Calculated properties

## F-decorated V_O near the interface between SiO$_2$ and GaN(1-100), 0.7 Å into the amorphous SiO2 from interface 1
hybrid DFT (HSE06) results
remark: one site in one model; not checked against measurements
F dissociation energy to an interstitial site 3.2 Å into a-SiO$_2$, E$_F$ at the GaN VBM (positive if bound): 5.31 eV
E$_B$ for F relative to F_i 3.2 Å into a-SiO$_2$ (E$_F$ at GaN midgap, E$_B$ > 0 bound): 3.62 eV
energy gained by binding F, relative to interstitial F 3.2 Å into a-SiO$_2$, for E$_F$ at the GaN conduction-band edge: 0.41 eV